First-principles data

211 MAX phase Ti2AlC, dilute point defect B_C / r²SCAN (remark: with a chemical potential of -2.12 eV for the replaced atom) / enthalpy of dissolution of the solute from its elemental form: -0.63 eV
(111)-oriented D03 Fe3Co surface (space group Fm-3m), top layer a half-occupied layer of Fe, then Fe and Co / r²SCAN / isotropic surface stress f (tensile positive): 1.7 N/m